{"compound": "Ba1 O9 Si4", "space_group": "No. 188", "system": "Rh_Si defect (4-fold site), 1 in 8", "method": "LDA", "total spin magnetic moment of the cell [μB]": 1, "largest single-site spin moment (m_max) [μB]": 0.511}
{"compound": "Mg1 Ni1 Sn2", "space_group": "No. 65", "system": "(100) slab, 11.5 Å film", "method": "GAM", "remark": "doubtful: it includes the strain energy of another functional's geometry", "surface energy [J/m²]": 0.62}
{"compound": "YIr2GaSi", "space_group": "P4/nmm", "system": "(100) surface, 6.1 Å film", "method": "HSE06", "remark": "doubtful: it includes the strain energy of another functional's geometry", "surface energy [J/m²]": 1.78}
{"compound": "N1 Rh1 Ti2", "space_group": "No. 166", "system": "(11-20) slab, 7.3 Å film", "method": "r2SCAN", "surface energy [J/m²]": 2.35}
{"compound": "Co1 Ru1 Ta1 Zn1", "space_group": "No. 216", "method": "PBEsol+DMFT", "largest long-lived d-shell local moment in the paramagnetic state [μB]": 0.059, "highest instantaneous on-site magnetic moment of the d electrons [μB]": 1.419, "mass enhancement factor": 1.243}
{"compound": "Mn4 Nb5 W1", "space_group": "No. 123", "system": "(101) slab, 12.0 Å film", "method": "PBEsol", "net magnetic moment μ [Bohr magnetons per atom]": 0.31}
{"compound": "HfNb2VN4", "space_group": "P3m1", "method": "r2SCAN", "enthalpy of formation [eV atom⁻¹]": -1.35}
{"compound": "Ga1 Nb6 Ti1", "space_group": "No. 38", "system": "Al_Ga defect, 1 in 4", "method": "r2SCAN+SOC", "electronic DOS in a window of about ±0.4 eV centered on the Fermi energy [states/eV per atom]": 1.005}
{"compound": "Ir1 Ti2 V1", "space_group": "No. 225", "method": "PBEsol", "unit cell dimension a [Å]": 6.133, "ρ [g cm⁻³]": 9.756, "mean NN distance [Å]": 2.656, "avg. distance from V to its 8 NNs [Å]": 2.656}
{"compound": "In1 N8 Sc6 Y1", "space_group": "No. 123", "system": "neutral In_Sc defect (site 2 of 3), 32-atom cell, from the pure elements", "method": "r2SCAN", "E_f [eV]": 4.69}
{"compound": "V2Pd3", "space_group": "P21/m", "method": "PET-OMat-S (machine-learned potential)", "cell volume per atom [Å3/atom]": 14.5}
{"compound": "Hf5 S2 Se6 Te2", "space_group": "No. 156", "method": "r2SCAN+D3(BJ)", "electronic DOS in a window of about ±0.4 eV centered on the Fermi energy [states/eV per atom]": 0.173}